a bilayer of WSiGeN4 (N-Ge-N-W-N-Si-N from the bottom) on MoSi2N4 with its upper layer shifted 1/6 of the cell's long diagonal from AbBcBbA AbBcBbA stacking (sites lettered from the bottom, anions in capitals, strained to a common lattice, AbBcBbA BcCaCcB is at 1/3) was studied in r2SCAN+rVV10 (remark: not checked against measurements), where its relative energy with respect to AbBcBbA BcCaCcB stacking equals 42.64 meV per unit cell, its interlayer distance between facing atomic planes equals 3.195 Å and its change in electrostatic potential from the bottom vacuum to the top vacuum equals 574.5 mV.